Q: What does RPBE at r2SCAN's lattice give for substitutional Li on the Ga site in α-GaN (net charge 0, Cs with pseudo-C3v symmetry)?
A: The interatomic distance d_Li–N from the defect Li, averaged over 2 adjacent N atoms is 1.968 angstrom.